{"formula": "Al2Pt2Sc", "sg": "P2_1/m", "xc": "r²SCAN", "ω_p [eV]": 3.14, "v_F,rms [×10⁵ m/s]": 4.81, "ρλ [×10⁻¹⁶ Ω m²]": 25.9, "minimum plasma frequency [eV]": 1.91, "maximum plasma energy ħω_p [eV]": 4.10, "figure of merit ρλ along the optimal transport axis [×10⁻¹⁶ Ω m²]": 15.4}
{"formula": "BaZnPF", "sg": "P4/nmm", "xc": "r²SCAN", "per-atom electron population of the occupied F(2p) states": 5.7, "occupied F 2p band center relative to the valence band maximum [eV]": -5.39}
{"formula": "VMgP4O12", "sg": "C2/c", "xc": "r2SCAN+U", "electron DOS effective mass [mₑ]": 0.34, "electron effective density of states (Nc) at 300 K [per cm³]": 4.9e+18, "ΔE to next CB (same spin) [eV]": 0.61, "spin splitting between the conduction band edges [eV]": 0.09, "hole effective mass [mₑ]": 13, "effective hole mass for density of states calculations [mₑ]": 8.4}
{"formula": "Ru2LaC2", "sg": "Fddd", "xc": "r²SCAN", "intensity reflection coefficient at 450 nm [%]": 46, "intensity reflection coefficient at 550 nm [%]": 52, "intensity reflection coefficient at 633 nm [%]": 49, "intensity reflection coefficient at 650 nm [%]": 49}
{"formula": "Zr2Sc2SbAs", "sg": "I4mm", "xc": "r²SCAN", "400–700 nm absorption cross section per volume of a sphere in water in the small-particle limit [μm²/μm³]": 18, "700–1350 nm absorption cross section per volume of a sphere in water in the small-particle limit [μm²/μm³]": 6.4}
{"formula": "WNiRhIr", "sg": "I-4m2", "xc": "r²SCAN", "N(E_F) [per eV per atom]": 0.83}
{"formula": "Co2NbZr", "sg": "P2_1/m", "xc": "r²SCAN", "distance between the nearest niobium and cobalt atoms [Å]": 2.52, "distance between the nearest zirconium and cobalt atoms [Å]": 2.67}
{"formula": "ZnMn3La2Ge4", "sg": "P-4m2", "xc": "r²SCAN", "bulk modulus K [GPa]": 80}
{"formula": "OsHBrCl6", "sg": "P1", "xc": "HSE06", "calculated electronic band gap [eV]": 1.30}
{"formula": "AlTiPt2", "sg": "I4/mmm", "xc": "r²SCAN", "density of states at the Fermi energy including spin-orbit interaction [per eV per atom]": 0.72, "E_coh (SOC) [eV/atom]": 5.64}
{"formula": "Ni5SnS", "sg": "P4/mmm", "xc": "r²SCAN", "magnetisation μ_0M [T]": 0.10, "spin polarization at the Fermi level [%]": -9}
{"formula": "CuSr2LiP2", "sg": "P-6m2", "xc": "r²SCAN", "electron DOS effective mass [mₑ]": 4.0, "electron effective density of states (Nc) at 300 K [per cm³]": 2e+20, "gap to the next-higher conduction band [eV]": 0.00, "hole effective mass [mₑ]": 0.34, "effective hole mass for density of states calculations [mₑ]": 0.68, "N_V (300 K) [per cm³]": 1.4e+19}